At the r2SCAN+SOC level, the (10-10) surface of Sc3IrRh2Sn3 in P-62m (6.4 Å film) shows a work function Φ of 3.92 eV.
According to DFT-PBEsol, a slab model of the (10-10) surface of Zn6Zr2Sc (film thickness ca. 13 Å, Miller–Bravais indices {11-20} in the hexagonal parent, Li substitution at the outermost Zn positions) has a work function Φ of 4.01 eV.
At the DFT (LDA) level, a slab model of the (101) surface of BiSr2F2 (thickness ≈ 8 Å, indices referred to the ordered cell, Cl substituted for the outermost F) shows a work function Φ of 3.11 eV.
According to DFT-r2SCAN, PtIrTiMg(100) in I-4m2 (slab thickness = 8.3 Å) has a work function Φ of 4.47 eV.
According to DFT-PBEsol, P substituting for S (3-fold site) in a sheet of Pd3V2S8 (12.5% P) (remark: doubtful) has a work function Φ of 6.42 eV.
According to DFT-HSE06, a slab model of the (001) surface of Ga2Ni2Sr (with a thickness of about 9 Å, orientation given in the ordered crystal's own axes) has a work function Φ of 3.38 eV.
According to DFT-PBEsol, a slab model of the (100) surface of CuAu5 (roughly 10 Å in thickness, outermost Au sites occupied by Li) has a work function Φ of 2.90 eV.
At the DFT-r2SCAN level, RhIrBaP2(100) in I-4m2 (slab thickness = 3.9 Å) (remark: doubtful: the cells may differ in a second way, such as a distortion that only some of them made, so their differences needn't come from the stated change) shows a work function Φ of 4.38 eV.